a Ge dangling bond (backed by two Ge and one O) near the interface of SiO2 on Ge(001), 0.6 Å into the Ge from interface 1, total charge 0, reaction: Ge• + HF → Ge-F + H by r²SCAN (remark: one path at one site in one model; the released atom ends up bonded, not free; not checked against measurements) => final-state energy relative to the isolated neutral dangling bond and gas-phase HF 0.20 eV, E(separated products) − E(separated reactants) 0.96 eV
SiF3 adsorbed on the W(110) surface by RPBE//rev-vdW-DF2 (remark: the same calculation in rev-vdW-DF2 missed its lab check) => ΔEf (vs. HF(g), SiH4(g), H2(g)) -4.04 eV
amorphous indium-zinc oxide (1:5 In:Zn), O atom (neighbours Zn at 1.86 Å (which has 3 O), Zn at 1.89 Å (3 O), Zn at 1.94 Å (5 O); 2.99 Å from the defect) at interstitial H (charge -1; as H on metal; nearest metals Zn at 1.6 Å, Zn at 1.9 Å, Zn at 2.4 Å, Zn at 2.4 Å and Zn at 2.9 Å) by r²SCAN (remark: not checked against measurements; a learned potential made the glass; usually not the lowest form at this charge; without the cell's charged background, about 0.2 eV higher per unit of positive charge; with the core hole its sign may differ) => initial-state oxygen 1s core-electron binding energy minus its mean value in the film without defects -0.46 eV, O 1s binding energy shift without final-state effects, relative to the same atom in the absence of the defect -0.56 eV
ZrO2 (space group P42/nmc), Sc on Zr's site by DD-RSH-CAM (remark: less sure for a partly filled d or f shell; this method missed its lab check) => (+1/-1) charge transition level above the VBM 2.16 eV, (+1/-1) charge transition level below the CBM 4.50 eV
amorphous MoO3 with 4.1 OH/nm² (model of the native oxide on Mo), reaction O-[C6H11]* + MoO2Cl2 → O-MoOCl2(O[C6H11])* at a full inhibitor layer of 3-hexyne (bound by hexyne + H* → C6H11*; 2.7 per nm²), supercell area 1.46 nm², p_gas = 10 Pa by transition-state theory on rev-vdW-DF2//r2SCAN+rVV10 (remark: not checked against measurements; one patch of a glass that a learned potential made; the product can fall back, so it assumes a further step that takes 1 s; with estimated vibrations) => log10 of the net turnover frequency in s⁻¹ at 250 °C, neglecting competing reactions -8.9, log10 of the net turnover frequency in s⁻¹ at 400 °C, neglecting competing reactions -9.6, log10 of the net turnover frequency in s⁻¹ at 550 °C, neglecting competing reactions -10.4
adsorbate-free Ru(0001), band of the Mo-Cl stretch of Cl bonded to Mo and Ru (one mode per cell) at the reacting site after the step MoOCl4 → MoOCl3* + Cl*, A_cell = 1.0 nm² by rev-vdW-DF2 (remark: not checked against measurements; the product may have lower forms) => infrared intensity per cell for polarization perpendicular to the surface 1.5 km/mol
amorphous In-Zn oxide (In:Zn = 1:3), In atom (with a share of the trapped electrons; neighbours O at 2.16, 2.20, 2.27, 2.36 and 2.44 Å; nearest metal Zn at 3.07 Å; 1.9 Å from the defect) at an O vacancy (charge 0; the missing O was bonded to 2 In and 1 Zn; nearest metals Zn at 1.6 Å, In at 1.9 Å, In at 2.3 Å, Zn at 2.7 Å and Zn at 3.1 Å) by r2SCAN ΔSCF (remark: not checked against measurements; a learned potential made the glass; it may ionize in a larger cell) => In 3d binding energy relative to the average for indium in the defect-free film -0.40 eV
Nb3Te4 (space group P63/m), r2SCAN structure by r2SCAN + spin-orbit coupling + Boltzmann transport with a constant mean free path (remark: not checked against measurements; without dispersion, so weakly bound layers or chains may lie too far apart) => [ρ(B) − ρ(0)]/ρ(0) (orbital, B ⊥ J, mean of three axes, Bλ = 100 T nm) 1.3 %, [ρ(B) − ρ(0)]/ρ(0) (orbital, B ⊥ J, mean of three axes, Bλ = 1000 T nm) 57 %, orbital magnetoresistance with field parallel to current (average of three axes, B times mean free path = 100 T nm) 0.57 %, orbital magnetoresistance with field parallel to current (average of three axes, B times mean free path = 1000 T nm) 16 %
amorphous indium gallium zinc oxide with an atomic ratio of In:Ga:Zn = 5:1:6, O atom (neighbours Ga at 1.87 Å (which has 3 O), In at 2.23 Å (5 O), In at 2.29 Å (6 O), In at 2.32 Å (6 O); 2.68 Å from the defect) at an O vacancy (charge +1; the missing O was bonded to 2 In, 1 Ga and 1 Zn; nearest metals Ga at 1.8 Å, In at 2.0 Å, Zn at 2.4 Å, In at 2.7 Å and In at 3.6 Å) by HSE06 on r2SCAN geometries (remark: not checked against measurements; a learned potential made the glass; this form is never the stable one in HSE06) => Fermi contact coupling A_iso of ¹⁷O -44.7 MHz, principal value of A(¹⁷O) with the smallest magnitude -31.0 MHz, ¹⁷O hyperfine coupling Ayy (intermediate-magnitude principal value) -31.4 MHz, oxygen-17 principal hyperfine parameter A of largest magnitude -71.6 MHz
amorphous Al2O3 between TiN(001) electrodes with 5.2 more O per nm², Al atom (bonded to 5 O at 1.76 to 2.00 Å; 2.2 Å from the defect's centre; 4.0 Å into the amorphous Al2O3 from the electrode's outer plane) at an O vacancy (3.9 Å into the amorphous Al2O3 from the electrode's outer plane) in a stack by PBEsol ΔSCF on r2SCAN geometries (remark: atoms' shifts narrowly missed their lab check; one small model of the interface; the stack has a lower, rebuilt form; the shift's zero is unsure by a few tenths of an eV; the frozen core made Al's shifts 12% off in test molecules) => ΔBE(Al 2p) vs. the defect-free a-Al2O3 average at 3–5.5 Å from the metal 0.03 eV, Al 2p binding energy shift due to initial-state effects, taking as reference the mean line 3 to 5.5 Å from the metal in the defect-free amorphous Al2O3 layer 0.10 eV, final-state component of the Al 2p CLS vs. the mean line in defect-free a-Al2O3 at 3–5.5 Å from the metal -0.07 eV
alpha-quartz SiO2, Vac_Si-H_i complex, -2 charge state, S = 1/2, symmetry close to C1 by HSE06 => integrated spin density summed over all H sites 0.00 electrons, integrated spin density summed over all O sites 1.00 electrons, integrated spin density summed over all Si sites -0.01 electrons
diamond cubic Si (space group Fd-3m), Ni on Si's site, net spin 1 μB at charge -1 and 2 μB at charge -2 by HSE06 (remark: the spin is unsure; such values missed their lab check) => Franck–Condon shift dFC in charge state -1, from the geometry of charge state -2 0.13 eV, Huang–Rhys factor for lattice relaxation after the charge-state change -2 → -1, evaluated in charge state -1 6.2, effective vibrational quantum ħΩ at charge -1 along the generalized coordinate Q between charge states -1 and -2 21 meV, Franck–Condon shift dFC in charge state -2, from the geometry of charge state -1 0.13 eV, Huang–Rhys factor for lattice relaxation after the charge-state change -1 → -2, evaluated in charge state -2 6.6, effective vibrational quantum ħΩ at charge -2 along the generalized coordinate Q between charge states -1 and -2 20 meV
the reaction Ta(CH3O)(NH3)* → Ta(CH3O)* + NH3* on N-terminated ε-TaN(10-11) by harmonic transition-state theory on RPBE//rev-vdW-DF2 => decadic logarithm of the forward rate coefficient in s⁻¹ at 200 °C 6.2, decadic logarithm of the forward rate coefficient in s⁻¹ at 300 °C 7.4, decadic logarithm of the forward rate coefficient in s⁻¹ at 400 °C 8.3, log10 kb (s⁻¹ per site, unit coverages) at 300 °C 2.7
gas-phase reaction MoOCl4 + SiF(OSiH3)3 → MoOCl3F + SiCl(OSiH3)3, second reactant: a molecular model of a fluoride; surface modeled: silica by PBE0-D3(BJ)//ωB97X-D3(BJ) (remark: not checked against measurements) => enthalpic barrier at 298 K from infinitely separated reactants along the singlet reaction path 83.4 kJ/mol
ZB GaAs, Ga_i, defect charge of +1 by r²SCAN (remark: such values missed their lab check; one k-point can split like atoms by about 0.3 eV) => initial-state As 3d core-level shift (CLS) in binding energy vs. pristine bulk, mean over 6 atoms 2.9 Å from the defect centre 0.39 eV
LuIr3B2 (space group P6/mmm), r2SCAN structure by HSE06 => specific Sharvin conductance, (0001) plane 0.509 ×10¹⁵ S/m², specific Sharvin conductance, (10-10) plane 0.316 ×10¹⁵ S/m², specific Sharvin conductance, (11-20) plane 0.316 ×10¹⁵ S/m², specific Sharvin conductance, (10-11) plane 0.473 ×10¹⁵ S/m²